Calculated properties

We ran r2SCAN on tetragonal Y₂NiGa₁₀ in I4/mmm, #139 and found that its per-atom electron population of the occupied Y(4d) states is 2.0, its Y 4d-band center vs. EF (occupied states) is -3.02 eV, its per-atom electron population of the occupied Ni(3d) states is 8.9, its Ni 3d-band center vs. EF (occupied states) is -2.52 eV, its per-atom electron population of the occupied Ga(4s) states is 1.0 and its Ga 4s-band center vs. EF (occupied states) is -7.33 eV.
We ran r2SCAN+rVV10 on Y8Sb3PTe4 in R-3m and found that its density of states at the Fermi level with spin-orbit coupling is 0.44 per eV per atom.
When cubic HfCo₄Sn in F4̄3m, #216 is calculated with r2SCAN, the R(450 nm) is 53 %, the R(550 nm) is 60 %, the R(633 nm) is 62 % and the R(650 nm) is 62 %.
We ran r2SCAN on monoclinic Ba₈Ni₂Cu in C2/m, #12 and found that its Drude plasma energy ħΩ_p is 1.76 eV, its √⟨v_F²⟩ is 2.97 ×10⁵ m/s, its λ × ρ0 is 49.5 ×10⁻¹⁶ Ω m², its minimum plasma frequency is 1.67 eV, its highest plasma frequency ωp in any direction is 1.88 eV and its ρλ product along the best axis is 44.4 ×10⁻¹⁶ Ω m².
When monoclinic Sc₂NiSi₂ in C2/m, #12 is calculated with r2SCAN, the shear modulus G is 76.7 GPa, the elastic modulus (E) is 191 GPa, the ν is 0.24, the theoretical density is 4.22 g/cc, the bulk modulus of elasticity is 125 GPa and the universal anisotropy is 0.07.
We ran r2SCAN on PdCu3Au7 in P3m1 and found that its Drude plasma energy ħΩ_p is 6.51 eV, its √⟨v_F²⟩ is 9.20 ×10⁵ m/s, its λ × ρ0 is 11.4 ×10⁻¹⁶ Ω m², its minimum plasma frequency is 5.30 eV, its highest plasma frequency ωp in any direction is 7.03 eV and its ρλ product along the best axis is 9.96 ×10⁻¹⁶ Ω m².
When cubic MgPd₆Pt in Fm3̄m, #225 is calculated with r2SCAN, the R(450 nm) is 61 %, the R(550 nm) is 69 %, the R(633 nm) is 74 % and the R(650 nm) is 76 %.
When C6HOF5 in P21/c is calculated with r2SCAN+rVV10 shifted to the HSE06 gap, the direct optical absorption onset E_onset at 1 μm⁻¹ is 5.66 eV, the calculated absorption edge offset above Eg is 1.21 eV, the direct optical absorption onset E_onset at 10 μm⁻¹ is 5.70 eV, the direct contribution to the absorption coefficient at 589 nm is 0.00 per μm and the photovoltaic efficiency limit of a 0.5 μm film from direct optical transitions is 0.0 %.
When Hf4ZrMo in C2/m is calculated with r2SCAN, the per-atom electron population of the occupied Hf(5d) states is 3.0, the Hf 5d-band center vs. EF (occupied states) is -1.57 eV, the per-atom electron population of the occupied Zr(4d) states is 3.1, the Zr 4d-band center vs. EF (occupied states) is -1.35 eV, the per-atom electron population of the occupied Mo(4d) states is 5.5 and the Mo 4d-band center vs. EF (occupied states) is -1.60 eV.
We ran r2SCAN shifted to the HSE06 gap on GaMo4S8 in R3m and found that its refractive index in the long-wavelength limit is 3.34, its ε∞ is 11.2, its n(589 nm) is 3.61, its long-wavelength Δn is 0.002, its birefringence at 589 nm is 0.013 and its direct optical absorption onset E_onset at 1 μm⁻¹ is 1.10 eV.
When trigonal Ag₃Zn₇Al in P3m1, #156 is calculated with r2SCAN, the per-atom electron population of the occupied Ag(4d) states is 9.8, the Ag 4d-band center vs. EF (occupied states) is -5.39 eV, the per-atom electron population of the occupied Zn(3d) states is 10, the Zn 3d-band center vs. EF (occupied states) is -7.90 eV, the per-atom electron population of the occupied Al(3p) states is 3.4 and the Al 3p-band center vs. EF (occupied states) is -4.02 eV.
We ran r2SCAN on tetragonal ordered Mg₀.₅Zn₀.₅Cu₂In in P4/mmm, #123 and found that its mean Bader basin volume V_Bader of Mg is 5.7 Å^3, its mean Bader basin volume V_Bader of Cu is 15.8 Å^3, its mean Bader basin volume V_Bader of Zn is 13.4 Å^3 and its mean Bader basin volume V_Bader of In is 19.2 Å^3.
We ran r2SCAN+rVV10 on Rb2Sc2PaTe6 in C2/m and found that its absolute difference between majority- and minority-spin VBM energies is 0.76 eV and its CBM offset between the two spin channels is 0.08 eV.
When orthorhombic SrLaRh₂In₄ in Amm2, #38 is calculated with r2SCAN, the 44 component of the elastic stiffness tensor in Voigt notation is 18.3 GPa, the 55 component of the elastic stiffness tensor in Voigt notation is 37.7 GPa and the 66 component of the elastic stiffness tensor in Voigt notation is 59.4 GPa.
When Ba3PdGa3 in Cmcm is calculated with r2SCAN, the enthalpy of formation is -0.49 eV/atom.
When tetragonal Ca₂Rh₄GaGe₃ in P4̄m2, #115 is calculated with r2SCAN, the 400–700 nm absorption cross section per volume of a sphere in water in the small-particle limit is 23 μm²/μm³ and the 700–1350 nm absorption cross section per volume of a sphere in water in the small-particle limit is 5.2 μm²/μm³.